Crystal  System  Method  Remark  Result
the gas-phase dissociative ionization e⁻ + AlCl(NH2) → AlCl⁺ + NH2 + 2 e⁻  -  ωB97M-V//ωB97X-D3(BJ)  not checked against measurements  thermochemical threshold energy at 0 K 11.58 eV
β-Ga₂O₃ (010), clean surface  ligand transfer O* + MoF6 → O-MoF5* + F*, which hands F to a top Ga atom (originally bonded to 3 O), 1.37 nm² surface cell  HSE06-D3(BJ)//r²SCAN+rVV10  not checked against measurements; the surface is metastable, as it has a lower form  transition-state energy (relative to the separated reactants) -2.20 eV; reverse barrier 0.27 eV
clean (110) surface of tungsten  C atom (in C2H5O; bonded to 2 H, O and C) of reacted Si(OEt)4 (split into C6H15O3Si (on W) and C2H5O (on W)), surface concentration Γ = 0.88 nm⁻²  r²SCAN on r²SCAN+rVV10 geometries  other products may be lower  Bader charge of C (ground state) 0.53 e; Bader charge of C (with the core hole, counting its charge) -0.55 e; adsorbate's gain of Bader electrons with the core hole (which overstates the charge transfer) 0.54
monoclinic (P21/c) Hf₀.₅Zr₀.₅O₂ where Y occupies 6.25% of the cation sites and F occupies 3.12% of the anion sites  fully relaxed, single Hf₁₅Zr₁₅Y₂O₆₂F₂ SQS  r²SCAN+rVV10  not checked against measurements  energy relative to the polar Pca21 phase -30.0 meV per formula unit
surface reaction Al(C₂H₅)I_ads → AlI_ads + C₂H₅_ads at the Al/Sc-terminated (111) surface of Al₃Sc  -  rev-vdW-DF2  -  Al-C distance in the transition state (breaking bond) 2.60 Å; magnitude of the transition state's imaginary frequency (rigid slab) 129 cm-1; net Bader charge on the adsorbate in the transition state -1.06 e; zero-point correction to the forward barrier -0.04 eV
reaction Ru(PhEt)(chd)* → Ru(chd)* + PhEt* on Ru(0001) precovered with 7.5 NH per nm²  1.59 nm² cell, PhEt: ethylbenzene, chd: 1,3-cyclohexadiene  rev-vdW-DF2  this method missed its lab check on clean surfaces' barriers; DFT didn't follow the whole path  activation barrier from the adsorbed reactant 1.51 eV; energy of the transition state relative to the gas-phase reactant 0.53 eV
amorphous HfO₂ with 6.7 OH/nm²  HfCl4 adsorbed on a full inhibitor layer of butanethiol (bound by BuSH + OH* → C4H9S* + H2O; 3.3 per nm²), 1.19 nm² slab cell, gas phase at 10 Pa  transition-state theory on HSE06-D3(BJ)//r²SCAN+rVV10  not checked against measurements; one patch of a glass that a learned potential made; with estimated vibrations  log10 of the equilibrium fractional coverage by the intact molecule, ignoring reactions (250 °C) 0.0
amorphous In-Ga-Zn-O (In:Ga:Zn = 2:1:1)  99 O atoms, quenched, defect-free, sample ID 4  DFT-r2SCAN  not checked against measurements; a learned potential made the glass  standard deviation over atoms of the initial-state O 1s shift 0.33 eV; lowest initial-state O 1s binding-energy shift (relative to their mean) -0.67 eV; highest initial-state O 1s binding-energy shift (relative to their mean) 0.82 eV
zinc-blende-type AlN alloyed with Cr at a cation fraction of 50%  fully relaxed, single Al₂₄Cr₂₄N₄₈ SQS  DFT (LDA)  not checked against measurements; an electronic state is unsure  lattice constant a 4.333 Å
bare Mo(110)  O atom (bonded to C and Hf) of intact adsorbed Hf(OMe)4, coverage 0.89 per nm²  r²SCAN ΔSCF on r²SCAN+rVV10 geometries  not checked against measurements; the hole is probably overscreened in this small cell  core-level O 1s binding-energy shift (relative to O bonded to C and Hf in gaseous Hf(OMe)4, after adding the adsorbate-free surface's work function) -0.71 eV; final-state (screening) part of the O 1s shift (relative to O bonded to C and Hf in gaseous Hf(OMe)4, after adding the adsorbate-free surface's work function) -1.94 eV
fragmentation of a free BiS molecule into the Bi⁻ anion and atomic sulfur upon electron capture  -  r²SCAN-D4//ωB97X-D3(BJ)  not checked against measurements  thermochemical threshold energy at 0 K 2.27 eV
HF₂⁻ attack on a Si(OH)F₂-OSiH₃ cluster representing SiO₂ with Si–O bond rupture in aqueous medium  with 2 extra explicit water molecules and 1 M etchant, via an associative route  LC-ωPBE-D3(BJ)/SMD//B3LYP-D4  this method missed its lab check  Gibbs energy of the third intermediate relative to the separated reactants (adduct, 25 °C) 4.1 kJ/mol; Gibbs energy of the fourth transition state relative to the separated reactants (Si-O breaks, 25 °C) 11.3 kJ/mol; Gibbs energy of the product complex relative to the separated reactants (25 °C) -9.6 kJ/mol
dissociative electron attachment to gas-phase BCl₂(OH) forming OH⁻ and BCl₂  -  PBE0-D3(BJ)//ωB97X-D3(BJ)  not checked against measurements  thermochemical threshold energy at 0 K 4.55 eV
BMe3 adsorbed on bare C54-TiSi2(001)  coverage 0.64 per nm², intact  r²SCAN+rVV10  the thin slab distorts; the surface is metastable, as it has a lower form; a bond of the surface opens  deformation energy of the surface 0.37 eV; deformation energy of the adsorbate 1.04 eV; interaction energy of the deformed adsorbate and surface -2.46 eV; nonlocal dispersion term of the adsorption energy -0.41 eV
gaseous In(tBu)2⁺  singlet, cation of: bis(tert-butyl)indium  ωB97X-D3(BJ)  -  Hirshfeld charge on the In atom 0.78 e; Hirshfeld charge on each tert-butyl ligand 0.11 e
reactant complex of the gas-phase abstraction MoH2Cp2 + NH2 → MoHCp2 + NH3  spin multiplicity 2  ωB97M-V//ωB97X-D3(BJ)  not checked against measurements  enthalpy at 298 K relative to the separated reactants -14.4 kJ/mol